Computed values

[ωB97M-V/SMD//B3LYP-D4] TS2 structure on the Sc–O cleavage pathway of Sc(OH)F(H2O)-OSc(OH)2(H2O) (a molecular model of Sc2O3) reacting with HF in water, 3 further explicit waters, etchant at 1 mol/L, a path on which the metal first binds the new group; at this point: Sc-O breaks: Wiberg bond order between the central Sc and the leaving O = 0.06
[ωB97M-V/SMD//B3LYP-D4] the second intermediate in the aqueous cleavage of the Sc-O bond of Sc(OH)2(H2O)-OSi(OH)3 (a cluster model of a silicate of Sc) by F⁻, 3 further explicit waters, etchant at 1 mol/L, a path on which the metal first binds the new group; at this point: with the bond whole and a new group other than water on the metal: Wiberg bond order between the central Sc and the leaving O = 0.22, intrinsic atomic orbital (IAO) charge on the Sc center = 1.36 e, IAO charge on the leaving O = -0.89 e, WBI(Sc–F, new bond) = 0.64
[ωB97M-V/SMD//B3LYP-D4] intermediate in the aqueous HF/H3O⁺ etching of Sc2O3, modelled as Sc-O bond cleavage in the ScCl2(H2O)-OSc(OH)2(H2O) cluster, 3 further explicit waters, etchant at 1 mol/L, its parts already together, a path on which the metal first binds the new group; at this point: with the bond whole and a new group other than water on the metal: Wiberg bond order between the central Sc and the leaving O = 0.42, intrinsic atomic orbital (IAO) charge on the Sc center = 1.20 e, IAO charge on the leaving O = -0.82 e, WBI(Sc–F, new bond) = 0.58